Calculated properties

With HISS + one-dimensional multiphonon theory with HSE06 coupling, we obtain for Tc substituting for Al (Tc_Al) in alpha-aluminum(III) oxide in R3̄c (net spin 1 μB at charge -1 and 0 μB at charge -2) (remark: a lower electronic state was found; such values missed their lab check badly, and real capture can be far faster) a direct multiphonon capture cross-section at 300 K (electron capture at charge -1) of 7.6e-19 cm². With HSE06 ΔSCF on r2SCAN+rVV10 geometries, we obtain for a Si atom (in SiH3; bonded to 3 H, and to O of the surface) of the adsorbed product of the step O-H* + SiH3(NiPr2) → O-SiH3* + HNiPr2 on hydroxylated rutile-phase SnO₂(110) with 4.7 on-top OH and 4.7 bridging OH per square nanometre (coverage 0.78 per nm²) (remark: its lab check passed, but had no case like this; the product may have lower forms) a core-level Si 2p3/2 binding energy (from the vacuum level of the adsorbate-free surface, calibrated to one measured line) of 106.16 eV. Calculations on the gas-phase reaction Hf(CH3O)(MeCp)2(CH3) + cyclo[CH2SiH2CH2SiH2] → Hf(CH2SiH2CH2SiH2(cyclo[CHCHCHCHC(CH3)]))(CH3O)(MeCp)(CH3) (second reactant: a molecular model of a carbosilane ring of two Si; surface modeled: a low-k organosilicate) with transition-state theory with Eckart tunneling on PBE0-D3(BJ)//ωB97X-D3(BJ) (remark: not checked against measurements; another of the model's groups binds in the highest saddle, which may lie too low) yield a log10 of the rate constant in cm³ molecule⁻¹ s⁻¹ (100 °C, high-pressure limit) of -42.6, a log10 of the rate constant in cm³ molecule⁻¹ s⁻¹ (200 °C, high-pressure limit) of -37.0, a log10 of the rate constant in cm³ molecule⁻¹ s⁻¹ (300 °C, high-pressure limit) of -33.3 and a log10 of the rate constant in cm³ molecule⁻¹ s⁻¹ (400 °C, high-pressure limit) of -30.7. With HSE06 ΔSCF on r2SCAN+rVV10 geometries, we obtain for a C atom (in C5H9O2; bonded to 3 H and C; one of 3 alike) of reacted tBuCOOH (split into C5H9O2 (on Hf) and H (on O)) on hydroxylated monoclinic HfO2(-111), with 2.3 terminal OH and 2.3 bridging OH per nm² (coverage 0.76 per nm²) (remark: not checked against measurements; other products may be lower) a core-level C 1s binding-energy shift (relative to C bonded to 3 H and C in gaseous tBuCOOH, a mean over 3 such atoms) of -0.57 eV. Calculations on F on O's site next to N on O's site in monoclinic ZrO2 in P21/c (charge +1, spin 1/2, on the O site with 3 Zr at a mean 2.09 Å and the O site with 3 Zr at a mean 2.09 Å, about C1 symmetry, nucleus: Zr with 5 O at 2.04 to 2.23 Å, 1 F at 2.20 Å and 1 N at 2.20 Å, 2.2 Å from the atom with the most spin) with HSE06 hybrid DFT (remark: this charge is never the stable one; the isotropic part is numerically unsure by about 3 MHz; the isotropic part lacks core polarization) yield an isotropic ⁹¹Zr hyperfine coupling a of 10.9 MHz. Calculations on F migration by the interstitial mechanism in WSi2 in I4/mmm with PBEsol on rescaled r2SCAN geometries (remark: not checked against measurements) yield a migration barrier for diffusion in three dimensions (without zero-point energy) of 0.48 eV and a migration barrier for diffusion in three dimensions (with zero-point energy from r2SCAN) of 0.46 eV. With HSE06 on r2SCAN geometries, we obtain for a Ga atom (bonded to 4 O; 3.39 Å from the defect) at an O vacancy (charge +2; the missing O was bonded to 2 Ga and 1 Zn; nearest metals Ga at 1.9 Å, Ga at 2.1 Å, Zn at 2.5 Å, Ga at 3.4 Å and Ga at 3.5 Å) in amorphous Ga-Zn oxide (Ga:Zn = 2:1) (remark: such values missed their lab check; a learned potential made the glass) a quadrupole coupling C_Q of ⁷¹Ga of 26.1 MHz. With optB88-vdW//rev-vdW-DF2, we obtain for TiCpCl3 adsorbed on Si/Ti-terminated C54-TiSi2(131) (axes a < b < c) (remark: the same calculation in rev-vdW-DF2 missed its lab check on binding energies; some starts fell apart, so it may be short-lived) a harmonic free energy of adsorption at 10 Pa (200 °C) of -1.44 eV, a harmonic free energy of adsorption at 10 Pa (300 °C) of -1.16 eV and a harmonic free energy of adsorption at 10 Pa (400 °C) of -0.87 eV. Calculations on the V_Co–F complex in cobalt disilicide in Fm3̄m (F next to 2 Si, including the vacancy's formation, F taken from HF with release of H2, removed Co referred to the pure element) with RPBE on rescaled r2SCAN geometries (remark: not checked against measurements) yield a solution energy (without zero-point energy) of 3.33 eV and a solution energy (with zero-point energy from r2SCAN) of 3.27 eV. With harmonic transition-state theory on RPBE//rev-vdW-DF2, we obtain for CHOH(ads) → COH(ads) + H(ads) on Al/Cu-terminated θ-CuAl₂(101) a log10 of the forward rate constant in s⁻¹ (200 °C) of 3.2, a log10 of the forward rate constant in s⁻¹ (300 °C) of 5.0, a log10 of the forward rate constant in s⁻¹ (400 °C) of 6.4 and a log10 of the backward rate constant in s⁻¹ (300 °C, per site at unit coverages) of 9.6. Calculations on an ordered monolayer of the thiol C11H25NS (R-SH → RS* + ½ H2, R = 11-aminoundecyl) on bare RuAl(110) (3.19 molecules per nm², 2 per cell) with rev-vdW-DF2 (remark: this kind of calculation missed its lab check; r2SCAN+rVV10's magnetism here may be an artefact) yield a monolayer thickness (from the uncoated surface's top atom to the molecules', not counting H) of 10.3 Å. With transition-state theory on HSE06-D3(BJ)//r2SCAN+rVV10 with a CCSD(T) cluster correction, we obtain for the reaction SiH3* → SiH2* + H* (decomposition of an adsorbed fragment; the group's H moves to a surface C atom that is bonded to its site) at two bonded surface atoms (C-SiH3 and bare C) on otherwise H-covered diamond(110) (1.07 nm² cell) (remark: r2SCAN+rVV10 missed its lab check on barriers; the reference surface relaxed to a lower form) a log10 of the rate constant of crossing the barrier in s⁻¹ (700 °C) of 7.6, a log10 of the rate constant of crossing the barrier in s⁻¹ (900 °C) of 8.5 and a log10 of the rate constant of crossing the barrier in s⁻¹ (1100 °C) of 9.2. Calculations on the complex formed by Ti substituting for Mg and B substituting for Mg (Ti_Mg–B_Mg) in periclase (magnesium monoxide) (charge 0, spin 3/2, about C1 symmetry, nucleus: O with 1 B at 1.54 Å and 5 Mg at 2.08 to 2.33 Å, 4.44 Å from the atom with the most spin) with PBEsol on HSE06 geometries (remark: a state with opposed spins is lower; the ground state is unsure) yield an isotropic ¹⁷O hyperfine coupling a of -24.7 MHz, an axial ¹⁷O hyperfine coupling b (A∥ = a + 2b) of -1.58 MHz, a quadrupole coupling eQVzz/h of ¹⁷O of -4.16 MHz and a net spin on the atom (in its Voronoi cell) of 0.041 electrons. Calculations on O on C's site next to a vacancy of C in 4H-SiC in P63mc (on the hexagonal site of C and the quasi-cubic site of C, net spin 1 μB at charge +3 and 0 μB at charge +2) with DD-r2SCAN (remark: one charge is never the lowest (negative U); the pair isn't bound at some charges) yield a mass-weighted displacement ΔQ between the charge states (+3/+2) of 1.37 amu^½ Å and a largest displacement of an atom between the charge states (+3/+2) of 0.15 Å. With r2SCAN+rVV10, we obtain for SnCl4 adsorbed on bare cubic TaN(100), distorted (coverage 0.65 per nm², intact) (remark: partly dissociated, with a bond stretched by over 18%; the thin slab distorts; the surface is metastable, as it has a lower form; at best metastable, as a reacted form is lower in r2SCAN+rVV10) a net Bader charge on the adsorbate of -1.44 e and a work function change on adsorption of 0.72 eV. Calculations on the complex formed by a H interstitial and a H interstitial (Hᵢ–Hᵢ) in cubic scandium sesquioxide in Ia3̄ (charge 0, C1 symmetry, local vibrational mode: the 3rd highest of 4, mainly a rattling of the whole H2 molecule) with RPBE at r2SCAN's lattice (remark: the structure may be metastable in r2SCAN) yield a harmonic wavenumber of 882 cm-1. Calculations on Li on Ga's site next to Ti on Ga's site in β-Ga2O3 in C2/m (charge +1, spin 1, on the Ga site with 4 O at a mean 1.84 Å and the Ga site with 6 O at a mean 2.00 Å, about C1 symmetry, nucleus: Ti with 6 O at 1.75 to 2.21 Å, part of the defect, 4.55 Å from the atom with the most spin) with HSE06 hybrid DFT (remark: not checked against measurements; the sign means little, as η is near 1) yield a quadrupole coupling eQVzz/h of ⁴⁷Ti of 29.3 MHz and a field-gradient asymmetry η of 1. Calculations on an Be atom inserted into amorphous W₆₄B₂₀N₁₆ (relaxed from the largest voids, mean over sites) with RPBE on r2SCAN geometries (remark: not checked against measurements; a learned potential made the glass) yield a solution energy (against bulk Be) of -0.26 eV. Calculations on the complex formed by Sc substituting for Ga and F substituting for N (Sc_Ga–F_N) in wurtzite gallium mononitride in P6₃mc (net spin 1 μB at charge +1 and 0 μB at charge 0) with HISS + one-dimensional multiphonon theory with HSE06 coupling (remark: one charge is never the lowest (negative U); it has rearranged away from the named sites; near or past the s-wave limit, so it only shows fast capture; such values missed their lab check badly, and real capture can be far faster) yield a direct multiphonon capture cross-section at 300 K (electron capture at charge +1) of 1e-12 cm². Calculations on the gas-phase reaction V(nPr)Cl3 → VCl3 + nPr with a collision-limit estimate on CCSD(T)//PBE0-D3(BJ) (remark: not checked against measurements; the program warned about an electronic state) yield a log10 of an upper bound on the high-pressure rate constant in s⁻¹ (200 °C) of -1.0, a log10 of an upper bound on the high-pressure rate constant in s⁻¹ (300 °C) of 2.6 and a log10 of an upper bound on the high-pressure rate constant in s⁻¹ (400 °C) of 5.1. Calculations on a substitutional Au impurity (Au_Ge) in diamond-cubic germanium in Fd3̄m (at the measured lattice, charge -1) with r2SCAN meta-GGA (remark: the ground state's spin is unsure) yield a Bader charge of Ge (mean over 3 atoms 2.4 Å from the defect's centre) of 0.14 e, a Bader charge of Ge (one atom 2.5 Å from the defect's centre) of 0.20 e, a Bader charge of Ge (mean over 4 atoms 3.9 Å from the defect's centre) of 0.00 e, a Bader charge of Ge (mean over 5 atoms 4.0 Å from the defect's centre) of 0.00 e and a Bader charge of Ge (mean over 3 atoms 4.1 Å from the defect's centre) of -0.01 e. With r2SCAN meta-GGA, we obtain for an ordered alloy with V substituting for 1 of 16 Mo atoms in molybdenum in Im3̄m (neutral Mo15V cell of symmetry Pm-3m, in tension along [100], other stresses relaxed) a transverse strain (perpendicular to the load and to [010], at 15% tensile strain) of -4.2 % and a transverse strain (perpendicular to the load and to [010], at 17.5% tensile strain) of -5.1 %. With DFT (PBEsol), we obtain for the band of the rock of CH2 bonded to C and O (mixed with the bend of OH bonded to C and Hf; skeletal bend at OH bonded to C and Hf; the 3rd highest in wavenumber of 3 such; one mode per cell) at the reacting site after the step O-HfCl3* + glycol → O-HfCl2(OCH2CH2OH)* + HCl (earlier: HfCl4 binds at O-H and loses Cl as HCl) on α-cristobalite SiO₂(101) surface with 4.9 single silanol groups per nm² (1.6 nm² cell) (remark: not checked against measurements; another conformer than in r2SCAN+rVV10; the product may have lower forms) an infrared intensity (per cell, field normal to the surface) of 0.2 km/mol. With r2SCAN+rVV10, we obtain for the band of the rock of NH2 bonded to Si (3 modes per cell) at the reacting site before the step N-H* + RuCp2 → N-Ru(C5H5)* + CpH on β-Si₃N₄(0001) covered with NH₂ (6.0 nm⁻²) and NH (6.0 nm⁻²) (1.5 nm² cell) (remark: such values missed their lab check in r2SCAN+rVV10) a harmonic wavenumber of the band's lowest mode of 874 cm-1 and a harmonic wavenumber of the band's highest mode of 909 cm-1.